| formula | symmetry | case | method | result |
|---|---|---|---|---|
| AgCuCdGeSe4 | I-4 | - | HSE06 + SOC | σ_aa/τ at zero doping and T = 600 K 0.0021 ×10¹⁸ per Ω m s; σ_aa/τ at zero doping and T = 900 K 0.047 ×10¹⁸ per Ω m s; intrinsic c-axis conductivity normalised by the relaxation time τ at 600 K 0.0022 ×10¹⁸ per Ω m s; intrinsic c-axis conductivity normalised by the relaxation time τ at 900 K 0.049 ×10¹⁸ per Ω m s |
| InTaO3 | C2/m | - | r2SCAN | hull distance 79 meV atom⁻¹; cohesive energy per atom 6.19 eV atom⁻¹; calculated density 6.72 g/cc; E_form (SOC) -2.410 eV atom⁻¹ |
| Zn2Si2SbAs3 | C2, monoclinic | - | r2SCAN | volume 23 Å3/atom |
| Ag2SiS3 | C2/c, monoclinic | - | r2SCAN | frequency ω of the strongest infrared-active mode 299 cm⁻¹; integrated molar absorption coefficient of the strongest IR band 610 km/mol; total infrared intensity 2342 km/mol; frequency of the highest polar LO mode 569 cm⁻¹ |
| PtAlO4 | I41md, tetragonal | at 600 K | r2SCAN | κ_L along a 16 W/(m·K); lattice contribution to the b-axis thermal conductivity 16 W/(m·K); lattice thermal conductivity κ_l in the c direction 17 W/(m·K) |
| Bi2WO6 | Pca21, orthorhombic | - | r2SCAN | second-order elastic constant C44 56.4 GPa; second-order elastic constant C55 39.0 GPa; second-order elastic constant C66 70.4 GPa |
| YMnGe | Pnma | - | r2SCAN | average frequency weighted by the Y partial VDOS 142 cm⁻¹; average frequency weighted by the Mn partial VDOS 161 cm⁻¹; average frequency weighted by the Ge partial VDOS 158 cm⁻¹ |
| Mg2SnGeP4 | I-4, tetragonal | electrons | r2SCAN + SOC | 600 K Seebeck coefficient when doped to 1e+18 carriers per cubic centimeter -657 uV/K; 600 K Seebeck coefficient when doped to 1e+19 carriers per cubic centimeter -459 uV/K; 600 K Seebeck coefficient when doped to 1e+20 carriers per cubic centimeter -268 uV/K; 600 K Seebeck coefficient when doped to 1e+21 carriers per cubic centimeter -116 uV/K |